{"formula": "Ru", "sg": "P63/mmc", "case": "in tension along [10-11], other stresses relaxed", "xc": "GGA-PBEsol", "tensile Cauchy stress σ at a strain of 10.6% [GPa]": 30.1, "tensile Cauchy stress σ at a strain of 11.2% [GPa]": 27.1, "tensile Cauchy stress σ at a strain of 12.5% [GPa]": -23.7}
{"formula": "Ir", "sg": "Fm3̄m, No. 225", "case": "in tension along [211], other stresses relaxed", "xc": "r²SCAN", "remark": "past the first instability in r2SCAN", "tensile Cauchy stress σ at a strain of 7.5% [GPa]": 33.5, "tensile Cauchy stress σ at a strain of 10% [GPa]": 39.4, "tensile Cauchy stress σ at a strain of 12.5% [GPa]": 42.0, "tensile Cauchy stress σ at a strain of 15% [GPa]": 41.4, "tensile Cauchy stress σ at a strain of 17.5% [GPa]": 38.8}
{"formula": "aluminum nitride AlN", "sg": "P6₃mc, No. 186", "case": "ordered substitutional alloy with Sc occupying 1/2 of the Al sites, wurtzite structure, neutral AlScN2 cell of symmetry P3m1, Sc fills whole (0001) planes, in tension along [0001], other stresses relaxed", "xc": "r²SCAN", "tensile Cauchy stress σ at a strain of 15% [GPa]": 27.7, "tensile Cauchy stress σ at a strain of 17.5% [GPa]": 30.2, "tensile Cauchy stress σ at a strain of 20% [GPa]": 30.7, "tensile Cauchy stress σ at a strain of 22.5% [GPa]": 29.8}
{"formula": "molybdenum silicide MoSi₂", "sg": "I4/mmm, No. 139", "case": "C11b structure, in tension along [111], other stresses relaxed", "xc": "r²SCAN", "remark": "past the first instability in r2SCAN", "tensile Cauchy stress σ at a strain of 18.8% [GPa]": 38.2, "tensile Cauchy stress σ at a strain of 20% [GPa]": 36.3}
{"formula": "GaN", "sg": "P63mc", "case": "ordered alloy with Fe on 1 of 8 Ga sites, wurtzite structure, neutral Ga7FeN8 cell of symmetry P3m1, in tension along [0001], other stresses relaxed", "xc": "r²SCAN", "tensile Cauchy stress σ at a strain of 13.9% [GPa]": 34.1, "tensile Cauchy stress σ at a strain of 15% [GPa]": 33.6, "tensile Cauchy stress σ at a strain of 15.6% [GPa]": 33.3, "tensile Cauchy stress σ at a strain of 16.2% [GPa]": 32.1, "tensile Cauchy stress σ at a strain of 17.5% [GPa]": 28.7}
{"formula": "SiO₂", "sg": "P3₁21, No. 152", "case": "α-quartz structure, in tension along [2-1-10], other stresses relaxed", "xc": "GGA-PBEsol", "remark": "past the peak, where the crystal may have given way; past the first instability in r2SCAN", "tensile Cauchy stress σ at a strain of 36.2% [GPa]": 35.5}
{"formula": "Au", "sg": "Fm3̄m, No. 225", "case": "in tension along [100], other stresses relaxed", "xc": "RPBE", "tensile Cauchy stress σ at a strain of 1% [GPa]": 0.27, "tensile Cauchy stress σ at a strain of 2.5% [GPa]": 0.79, "tensile Cauchy stress σ at a strain of 5% [GPa]": 1.86, "tensile Cauchy stress σ at a strain of 7.5% [GPa]": 3.10}
{"formula": "Si", "sg": "Fd3̄m, No. 227", "case": "ordered substitutional alloy with Sb occupying 1/16 of the Si sites, neutral Si15Sb cell of symmetry F-43m, in tension along [111], other stresses relaxed", "xc": "GGA-PBEsol", "tensile Cauchy stress σ at a strain of 1% [GPa]": 1.25, "tensile Cauchy stress σ at a strain of 2.5% [GPa]": 3.20, "tensile Cauchy stress σ at a strain of 5% [GPa]": 6.50, "tensile Cauchy stress σ at a strain of 7.5% [GPa]": 9.92, "tensile Cauchy stress σ at a strain of 10% [GPa]": 13.0, "tensile Cauchy stress σ at a strain of 12.5% [GPa]": 15.1}
{"formula": "TaN", "sg": "P-6m2", "case": "WC-type structure, in tension along [10-10], other stresses relaxed", "xc": "RPBE", "tensile Cauchy stress σ at a strain of 15% [GPa]": 55.2, "tensile Cauchy stress σ at a strain of 17.5% [GPa]": 57.9, "tensile Cauchy stress σ at a strain of 18.8% [GPa]": 58.0, "tensile Cauchy stress σ at a strain of 20% [GPa]": 57.6, "tensile Cauchy stress σ at a strain of 21.2% [GPa]": 56.9, "tensile Cauchy stress σ at a strain of 22.5% [GPa]": 53.1}
{"formula": "Ga2O3", "sg": "C2/m", "case": "β-gallia-type structure, axes b < c < a, β = 104°, in tension along [001], other stresses relaxed", "xc": "RPBE", "tensile Cauchy stress σ at a strain of 1% [GPa]": 2.03, "tensile Cauchy stress σ at a strain of 2.5% [GPa]": 4.99, "tensile Cauchy stress σ at a strain of 5% [GPa]": 9.47, "tensile Cauchy stress σ at a strain of 7.5% [GPa]": 13.5, "tensile Cauchy stress σ at a strain of 8.8% [GPa]": 15.1, "tensile Cauchy stress σ at a strain of 10% [GPa]": 16.6}
{"formula": "gallium arsenide GaAs", "sg": "F4̄3m, No. 216", "case": "in tension along [100], other stresses relaxed", "xc": "GGA-PBEsol", "tensile Cauchy stress σ at a strain of 15% [GPa]": 12.5, "tensile Cauchy stress σ at a strain of 17.5% [GPa]": 14.2, "tensile Cauchy stress σ at a strain of 20% [GPa]": 15.6, "tensile Cauchy stress σ at a strain of 22.5% [GPa]": 16.6, "tensile Cauchy stress σ at a strain of 25% [GPa]": 17.5, "tensile Cauchy stress σ at a strain of 27.5% [GPa]": 18.0}
{"formula": "hafnium oxide HfO₂", "sg": "P2₁/c, No. 14", "case": "baddeleyite structure, axes a < b < c, β = 100°, in tension along [100], other stresses relaxed", "xc": "r²SCAN", "tensile Cauchy stress σ at a strain of 11.2% [GPa]": 27.7, "tensile Cauchy stress σ at a strain of 11.6% [GPa]": 27.7}
{"formula": "iridium oxide IrO₂", "sg": "P4₂/mnm, No. 136", "case": "rutile-type structure, in tension along [100], other stresses relaxed", "xc": "RPBE", "tensile Cauchy stress σ at a strain of 15% [GPa]": 23.6, "tensile Cauchy stress σ at a strain of 17.5% [GPa]": 28.5, "tensile Cauchy stress σ at a strain of 20% [GPa]": 33.2, "tensile Cauchy stress σ at a strain of 22.5% [GPa]": 37.4, "tensile Cauchy stress σ at a strain of 25% [GPa]": 40.4, "tensile Cauchy stress σ at a strain of 27.5% [GPa]": 41.7}
{"formula": "Ta", "sg": "Im-3m", "case": "in uniaxial strain normal to (100), lateral lattice held", "xc": "RPBE", "tensile Cauchy stress σ at a strain of 18% [GPa]": 26.0}
{"formula": "lanthanum oxide La₂O₃", "sg": "P3̄m1, No. 164", "case": "A-type structure, in tension along [10-10], other stresses relaxed", "xc": "RPBE", "tensile Cauchy stress σ at a strain of 15% [GPa]": 6.17, "tensile Cauchy stress σ at a strain of 17.5% [GPa]": 7.24, "tensile Cauchy stress σ at a strain of 20% [GPa]": 8.16, "tensile Cauchy stress σ at a strain of 22.5% [GPa]": 8.82, "tensile Cauchy stress σ at a strain of 25% [GPa]": 9.00, "tensile Cauchy stress σ at a strain of 27.5% [GPa]": 8.73}
{"formula": "InP", "sg": "F-43m", "case": "under a constant hydrostatic pressure of 8 GPa, in tension along [100], other stresses relaxed, stress and strain counted from the hydrostatic state", "xc": "GGA-PBEsol", "remark": "past the first instability in r2SCAN", "tensile Cauchy stress σ at a strain of 32.5% [GPa]": 18.7}
{"formula": "lithium niobium oxide LiNbO₃", "sg": "R3c, No. 161", "case": "LiNbO3-type structure, in tension along [10-10], other stresses relaxed", "xc": "r²SCAN", "tensile Cauchy stress σ at a strain of 1% [GPa]": 1.70, "tensile Cauchy stress σ at a strain of 2.5% [GPa]": 4.01, "tensile Cauchy stress σ at a strain of 5% [GPa]": 7.18, "tensile Cauchy stress σ at a strain of 7.5% [GPa]": 9.40, "tensile Cauchy stress σ at a strain of 8.8% [GPa]": 9.91, "tensile Cauchy stress σ at a strain of 10% [GPa]": 9.72}
{"formula": "SiC", "sg": "P6₃mc, No. 186", "case": "4H polytype, in tension along [2-1-10], other stresses relaxed", "xc": "r²SCAN", "tensile Cauchy stress σ at a strain of 1% [GPa]": 4.87, "tensile Cauchy stress σ at a strain of 2.5% [GPa]": 11.7, "tensile Cauchy stress σ at a strain of 5% [GPa]": 22.0, "tensile Cauchy stress σ at a strain of 7.5% [GPa]": 30.8, "tensile Cauchy stress σ at a strain of 10% [GPa]": 38.2, "tensile Cauchy stress σ at a strain of 12.5% [GPa]": 44.4}
{"formula": "C", "sg": "Fd3̄m, No. 227", "case": "ordered substitutional alloy with Sn occupying 1/16 of the C sites, neutral C15Sn cell of symmetry F-43m, in tension along [111], other stresses relaxed", "xc": "RPBE", "tensile Cauchy stress σ at a strain of 1% [GPa]": 5.00, "tensile Cauchy stress σ at a strain of 2.5% [GPa]": 10.8, "tensile Cauchy stress σ at a strain of 3.8% [GPa]": 13.6, "tensile Cauchy stress σ at a strain of 4.4% [GPa]": 14.3, "tensile Cauchy stress σ at a strain of 5% [GPa]": 14.5, "tensile Cauchy stress σ at a strain of 5.6% [GPa]": 14.1}
{"formula": "Rh", "sg": "Fm3̄m, No. 225", "case": "in tension along [111], other stresses relaxed", "xc": "r²SCAN", "remark": "run without spin, though a magnetic state lies lower at the highest stress", "tensile Cauchy stress σ at a strain of 1% [GPa]": 4.65, "tensile Cauchy stress σ at a strain of 2.5% [GPa]": 11.0, "tensile Cauchy stress σ at a strain of 5% [GPa]": 20.0, "tensile Cauchy stress σ at a strain of 7.5% [GPa]": 26.9}
{"formula": "cobalt silicide CoSi₂", "sg": "Fm3̄m, No. 225", "case": "fluorite-type structure, under a constant hydrostatic pressure of 8 GPa, in tension along [100], other stresses relaxed, stress and strain counted from the hydrostatic state", "xc": "RPBE", "remark": "past the first instability in r2SCAN", "tensile Cauchy stress σ at a strain of 15% [GPa]": 14.8, "tensile Cauchy stress σ at a strain of 17.5% [GPa]": 16.8, "tensile Cauchy stress σ at a strain of 20% [GPa]": 19.2, "tensile Cauchy stress σ at a strain of 22.5% [GPa]": 22.0, "tensile Cauchy stress σ at a strain of 25% [GPa]": 24.9, "tensile Cauchy stress σ at a strain of 27.5% [GPa]": 27.6}
{"formula": "calcium fluoride CaF₂", "sg": "Fm3̄m, No. 225", "case": "fluorite-type structure, in tension along [110], other stresses relaxed", "xc": "r²SCAN", "remark": "past the first instability in r2SCAN", "tensile Cauchy stress σ at a strain of 12.5% [GPa]": 9.84, "tensile Cauchy stress σ at a strain of 15% [GPa]": 10.9, "tensile Cauchy stress σ at a strain of 17.5% [GPa]": 11.8, "tensile Cauchy stress σ at a strain of 20% [GPa]": 12.3, "tensile Cauchy stress σ at a strain of 22.5% [GPa]": 12.7, "tensile Cauchy stress σ at a strain of 25% [GPa]": 12.8}
{"formula": "Mo", "sg": "Im3̄m, No. 229", "case": "under a constant hydrostatic pressure of 8 GPa, in tension along [111], other stresses relaxed, stress and strain counted from the hydrostatic state", "xc": "r²SCAN", "tensile Cauchy stress σ at a strain of 1% [GPa]": 2.89, "tensile Cauchy stress σ at a strain of 2.5% [GPa]": 6.95, "tensile Cauchy stress σ at a strain of 5% [GPa]": 12.8, "tensile Cauchy stress σ at a strain of 7.5% [GPa]": 17.7, "tensile Cauchy stress σ at a strain of 10% [GPa]": 21.6, "tensile Cauchy stress σ at a strain of 12.5% [GPa]": 24.5}
{"formula": "MgO", "sg": "Fm-3m", "case": "in tension along [110], other stresses relaxed", "xc": "GGA-PBEsol", "tensile Cauchy stress σ at a strain of 1% [GPa]": 3.02, "tensile Cauchy stress σ at a strain of 2.5% [GPa]": 7.17, "tensile Cauchy stress σ at a strain of 5% [GPa]": 13.2, "tensile Cauchy stress σ at a strain of 7.5% [GPa]": 18.2, "tensile Cauchy stress σ at a strain of 10% [GPa]": 22.2, "tensile Cauchy stress σ at a strain of 12.5% [GPa]": 25.5}